amorphous HfO2 surface at a coverage of 6.7 OH per nm², surface O atom (bonded to 3 Hf; 3.9 Å below the adsorbate-free surface's top heavy atom) beside reacted WCl6 (split into Cl5W (on Hf and O) and Cl (on Hf)), at a coverage of 0.84/nm² by r2SCAN on r2SCAN+rVV10 geometries (remark: one small patch, and a learned potential made the glass; other products may be lower) -> Bader charge of O (ground state) -1.28 e, Bader charge of O (with the core hole, counting its charge) -0.78 e
hydroxylated α-Al2O3(1-102) substrate with 4.1 × 10¹⁴ terminal and 4.1 × 10¹⁴ bridging OH groups per cm², surface O atom (bonded to H and Al, and to Hf of the adsorbate; accepting an H bond from O; level with the adsorbate-free surface's top heavy atom) beside intact adsorbed HfCl4, at a coverage of 0.82/nm² by r2SCAN on r2SCAN+rVV10 geometries (remark: a bond of the surface opens) -> Bader charge of O (ground state) -1.45 e, Bader charge of O (with the core hole, counting its charge) -0.90 e
hydroxylated hexagonal La2O3(0001) (10.0 OH/nm²), surface O atom (bonded to 2 La, and to Hf of the adsorbate; accepting an H bond from O; 0.1 Å above the adsorbate-free surface's top heavy atom) beside the adsorbed product of the step O-H* + O-Hf(C5H5)(NMe2)2* → (O)2Hf(C5H5)(NMe2)* + HNMe2 (earlier: HfCp(NMe2)3 binds at O-H and loses NMe2 as HNMe2), at a coverage of 0.83/nm² by r2SCAN on r2SCAN+rVV10 geometries (remark: one of several forms of this termination; the surface is metastable, as it has a lower form; the product may have lower forms; a little less sure, as it converged slowly) -> Bader charge of O (with the core hole, counting its charge) -0.78 e
monoclinic ZrO2, Sc–Si complex (ScZr–SiZr), q = -1 by DFT-r2SCAN -> Bader charge of O (one atom 1.2 Å from the defect's centre) -1.47 e, Bader charge of O (one atom 1.4 Å from the defect's centre) -1.50 e, Bader charge of O (one atom 2.4 Å from the defect's centre) -1.35 e, Bader charge of O (one atom 2.5 Å from the defect's centre, the lower in value of 2 sorts there) -1.50 e, Bader charge of O (one atom 2.5 Å from the defect's centre, the higher in value of 2 sorts there) -1.31 e, Bader charge of O (one atom 2.9 Å from the defect's centre, the lower in value of 2 sorts there) -1.51 e
β-Ga2O3, Be–In complex (BeGa–InGa), charge state -1, at two Ga sites coordinated by 4 O at 1.84–1.87 Å and 6 O at 1.94–2.07 Å, respectively by DFT-r2SCAN -> Bader charge of O (one atom 1.0 Å from the defect's centre) -1.41 e, Bader charge of O (one atom 2.0 Å from the defect's centre) -1.40 e, Bader charge of O (mean over 2 atoms 2.5 Å from the defect's centre) -1.30 e, Bader charge of Ga (one atom 2.7 Å from the defect's centre, the lower in value of 2 sorts there) 1.90 e, Bader charge of Ga (one atom 2.7 Å from the defect's centre, the higher in value of 2 sorts there) 1.98 e, Bader charge of O (one atom 2.9 Å from the defect's centre) -1.40 e
HfZrO4 (space group Pc), Sc on Hf's site next to Si on Hf's site, polar orthorhombic phase, Hf and Zr in alternate (001) planes, charge -1 by DFT-r2SCAN -> Bader charge of O (one atom 3.7 Å from the defect's centre, the higher in value of 2 sorts there) -1.26 e, Bader charge of O (one atom 3.8 Å from the defect's centre) -1.32 e, Bader charge of Hf (one atom 4.4 Å from the defect's centre) 2.65 e, Bader charge of Zr (one atom 5.2 Å from the defect's centre) 2.66 e